We ran r²SCAN + SOC on electrons in Hg2ZnS3 [Cmc21] (remark: The undoped crystal's own electrons and holes change the coefficient by 10 μV/K or more up to 10¹⁸ per cm³ at 900 K, and the second set's often at heavier doping and lower temperature too. Those values hang on the gap, and on giving electrons and holes the same relaxation time. r2SCAN usually makes a gap too narrow. HSE06 gives these bands a gap of 1.25 eV) and found that its thermoelectric power (TEP) at room temperature with doping of 1e+18 per cubic centimetre is -189 μV/K and its thermoelectric power (TEP) at room temperature with doping of 1e+19 per cubic centimetre is -63 μV/K.

We ran HSE06 + SOC on holes in hexagonal BaHfSi3O9 [P-6c2, no. 188] and found that its thermoelectric power (TEP) at room temperature with doping of 1e+18 per cubic centimetre is 700 μV/K, its thermoelectric power (TEP) at room temperature with doping of 1e+19 per cubic centimetre is 502 μV/K, its thermoelectric power (TEP) at room temperature with doping of 1e+20 per cubic centimetre is 303 μV/K and its thermoelectric power (TEP) at room temperature with doping of 1e+21 per cubic centimetre is 111 μV/K.

We ran r²SCAN + SOC on holes in monoclinic TbCl2F [C2/c, no. 15] and found that its thermoelectric power (TEP) at room temperature with doping of 1e+18 per cubic centimetre is 706 μV/K, its thermoelectric power (TEP) at room temperature with doping of 1e+19 per cubic centimetre is 508 μV/K, its thermoelectric power (TEP) at room temperature with doping of 1e+20 per cubic centimetre is 312 μV/K and its thermoelectric power (TEP) at room temperature with doping of 1e+21 per cubic centimetre is 130 μV/K.

We ran HSE06 + SOC on CB electrons in tetragonal Lu2Si2O7 [P43212, no. 96] and found that its thermoelectric power (TEP) at room temperature with doping of 1e+18 per cubic centimetre is -392 μV/K, its thermoelectric power (TEP) at room temperature with doping of 1e+19 per cubic centimetre is -202 μV/K and its thermoelectric power (TEP) at room temperature with doping of 1e+20 per cubic centimetre is -63 μV/K.